atomic Cl adsorbed on bare anatase TiO2(001), at an adsorbate coverage of 0.78 per square nanometre / HSE06-D3//r2SCAN+rVV10 (remark: not checked against measurements; the real surface's reconstruction is left out; a bond of the surface opens) / adsorption energy (negative if bound) -1.81 eV / adsorption energy (against half a free Cl2 molecule) -0.50 eV
magnesium substituting for aluminum at the 180-degree domain wall on (21-30) in wurtzite AlN, array of kinks spaced 2.5 cells apart on an IDB*, wall moves as the kinks move, defect of charge -1, wall area 82 Å²/defect / r2SCAN on r2SCAN+rVV10 geometries (remark: not checked against measurements; uncorrected for its images' field, which can attract the wall) / binding energy to the wall (positive if they attract) 0.064 eV / size of its energy difference between the two domains 0.000 eV
amorphous mixed oxide of indium, gallium and zinc in the atomic proportions 1:3:2, O atom (bonded to 3 Ga; 1.94 Å from the defect) at interstitial H (charge -1; as a hydroxyl; nearest metals Ga at 2.3 Å, Zn at 2.5 Å, Ga at 2.8 Å, Zn at 2.8 Å and Ga at 2.9 Å) / LAK on r2SCAN geometries (remark: such values missed their lab check; a learned potential made the glass; metals trap two of the electrons, and in HSE06 such forms are almost never as stable as charge +1; the sign means little, as η is near 1) / quadrupole coupling C_Q of ¹⁷O 3.94 MHz
adsorbed layer of NH2 on Si-terminated MnP-type RhSi(011), indexed with b < a < c, 1.58 nm² surface supercell / RPBE//rev-vdW-DF2 (remark: not checked against measurements; the surface itself rearranges) / mean formation energy per adsorbate (7.6 per nm², against NH3(g) and H2(g)) -0.14 eV / mean formation energy per adsorbate (10.1 per nm², against NH3(g) and H2(g)) 0.12 eV / mean formation energy per adsorbate (12.6 per nm², against NH3(g) and H2(g)) 0.32 eV / mean formation energy per adsorbate (13.3 per nm², against NH3(g) and H2(g)) 0.37 eV
gaseous MoMe5⁻, triplet, anion of: pentamethylmolybdenum / ωB97X-D3(BJ) / zero-point energy 4.699 eV
YF3 bulk (Pnma), etch reaction YF3(s) + 2 C2H6(g) → YF(C2H5)2(g) + 2 HF(g) / rev-vdW-DF2//r2SCAN+rVV10 (remark: only r2SCAN+rVV10 has a lab check's verdict) / overall reaction energy per atom removed 9.45 eV
monoclinic HfO2 (P21/c), La on Hf's site next to interstitial H, net spin 1 μB at charge -1 and 0 μB at charge -2, in a metastable form at charge -1 / r2SCAN (remark: one charge is never the lowest (negative U); such values missed their lab check) / emission width at 0 K (electron capture at charge -1) 0.55 eV
cubic Y6Pt13Al4 (Im-3m, #229), structure optimized with r2SCAN / PBEsol + Boltzmann transport with a constant mean free path (remark: the same calculation in r2SCAN missed its lab check) / apparent carrier density from the size of the mean Hall coefficient at 295 K 1.23 ×10²² cm⁻³ / Hall mobility at 295 K per nm of mean free path 1.71 cm²/(V s)
atomic I adsorbed on Cu(111) / detailed balance with unit sticking on RPBE//rev-vdW-DF2 (remark: the same calculation in rev-vdW-DF2 missed its lab check on binding energies) / log10 of the desorption rate constant in s⁻¹ (200 °C) -9.4 / log10 of the desorption rate constant in s⁻¹ (300 °C) -5.4 / log10 of the desorption rate constant in s⁻¹ (400 °C) -2.5
a-HfO2/a-InGa3Zn2O8 interface with a nearby oxygen vacancy, 0.7 Å into the a-InGa3Zn2O8 from interface 2 / TASK (remark: one site in one model; one charge is only metastable; the glass itself may hold the carrier; a lower structure may be missing; the same calculation in HSE06 missed its lab check) / transition level above valence band of amorphous InGa3Zn2O8 (+2/+1) 3.66 eV / transition level above valence band of amorphous InGa3Zn2O8 (+2/0) 2.87 eV
tetragonal WSi2 (I4/mmm, #139), freestanding 0.63-nm-diameter nanowire oriented along the [001] direction, 18 atoms per unit cell, composition W6Si12, T = 300 K, transport along the wire axis / PBEsol on rescaled r2SCAN geometries (remark: not checked against measurements) / ballistic conductance (Fermi level shifted by -0.2 eV) 2.80 G₀ / ballistic conductance (Fermi level shifted by -0.1 eV) 2.66 G₀ / ballistic conductance (Fermi level shifted by +0.1 eV) 1.76 G₀ / ballistic conductance (Fermi level shifted by +0.2 eV) 1.97 G₀
CH3CO on Ni-terminated δ-Ni2Si(100), indexed with b < a < c / rev-vdW-DF2 (remark: this method missed its lab check) / formation energy (against CH4(g), H2O(g) and H2(g)) 1.64 eV
θ-Al2O3 (C2/m), F migration by the vacancy mechanism, path: the lowest for long-range travel along one line, on O's site, paired with a vacancy of O, charge +3 / r2SCAN (remark: the pair may not be bound; not checked against measurements) / migration barrier 1.82 eV
Mo substituting for one Al atom at a depth of 4.3 Å in Al/Rh-terminated RhAl(110) / BEEF-vdW on rescaled rev-vdW-DF2 geometries (remark: the same calculation in rev-vdW-DF2 missed its lab check on pure metals) / substitution energy (Mo taken from solid Mo, Al returned to solid Al) 3.47 eV
aqueous conversion of [Zn(C6H5O)(H2O)5]⁺ (octahedral, singlet, ligand bound by 1 phenolic O) to [Zn(C6H5O)(H2O)4]⁺ (trigonal bipyramidal, singlet, ligand bound by 1 phenolic O), balanced by liquid water; ligand, in any protonation state: phenolate / PBE0-D3(BJ)/SMD//B3LYP-D4 with no outer waters (remark: not checked against measurements) / standard Gibbs energy change at 25 °C -0.2 kJ/mol
gas-phase reaction CH3C(O)CHO → CH3CO + HCO / a collision-limit estimate on r2SCAN-D4//PBE0-D3(BJ) with Lindemann falloff (remark: not checked against measurements) / log10 of an upper bound on the rate constant in s⁻¹ (300 °C, in 100 Pa of N2) -7.8